* the gas-phase protolysis AlH(CH3)Cl + H2 → AlH2Cl + CH4: ωB97X-D3(BJ) Al–H internuclear separation for the new bond in the first-listed product 1.57 angstrom, Al-H Mayer BO (bond formed, product 1) 0.95, q$_{Hirshfeld}$(Al) in product 1 0.52 e, r_H–C (new bond in product 2) 1.10 angstrom, MBO(H–C) for the new bond in the second product 1.00